Calculations on HfSnZr2S8 [P2/m] with PBE+D3(BJ) yield an energy of mixing from HfZrS4 and SnZrS4 in the P2/m structure of 15.34 meV/atom.